{"compound": "stannite-type CuZn2InS4", "system": "Vac_S", "method": "r2SCAN with HSE06 band edges", "remark": "further charges may be stable", "(0/+2) thermodynamic transition level above the valence band edge [eV]": 0.53, "(0/+2) thermodynamic transition level below the conduction band edge [eV]": 1.51}
{"compound": "TeSe5", "space_group": "C2", "system": "I_Se, 4c site (0.11, 0.61, 0.34)", "method": "HSE06", "(0/+1) thermodynamic transition level above the valence band edge [eV]": 0.93, "(0/+1) thermodynamic transition level below the conduction band edge [eV]": 0.44, "(-1/0) thermodynamic transition level above the valence band edge [eV]": 1.03, "(-1/0) thermodynamic transition level below the conduction band edge [eV]": 0.35, "(-3/-1) thermodynamic transition level above the valence band edge [eV]": 1.35, "(-3/-1) thermodynamic transition level below the conduction band edge [eV]": 0.03}